compound; space group; system; experiment; theory; computed E_gap [eV]
ordered Hg0.5Zn0.5Te(11-20) slab; R3m; 11.1-Å-thick slab; -; r2SCAN+D4; 1.21
Y3In2Ga3N8; Cm; -; -; DFT (PBE); 1.15
SnGeSSe; Pm; two-dimensional (2D) nanosheet, N = 2 layers; -; HSE06 hybrid DFT; 1.36
AuCu2Sn(1 0 0) slab; Ama2; 8.7-Å-thick slab; -; PBE+rVV10L; 0.00
MgCdTeSe; I212121; -; -; HSE06 hybrid DFT; 2.18
BeMgO2; P3m1; (11-20) surface, 4.5 Å film; -; HSE06@PBE; 4.90
SnHfO4; I4_1md; -; -; revPBE; 2.26
Al3P2As; P3m1; -; -; HSE06 hybrid DFT; 2.08
wurtzite SiC(10-10) slab; -; 16.1-Å-thick slab passivated with hydrogen; bulk SiC (2H, P63mc): band gap 3.2 eV; HSE06@PBE; 3.52
MnCoPdNi(1 1 0) slab; Pmm2; 4.3-Å-thick slab; -; DFT (PBE); 0.00
Na3I2Br; P-6m2; -; -; HSE06 hybrid DFT; 4.27
YSc2AlO6; R3; -; -; r2SCAN+rVV10; 4.96
RbZrFeAs2; I-4m2; -; -; WC; 0.00
Ga2NAs(11-20) slab; R3m; 5.4-Å-thick slab; -; DFT (PBE); 0.34
CuPt-ordered InP0.5As0.5(11-20) slab; R3m; 8.5-Å-thick slab; -; HSE06@PBE; 1.65
Au2AlSn(11-20) slab; P-6m2; 8.2-Å-thick slab; -; DFT (PBEsol); 0.00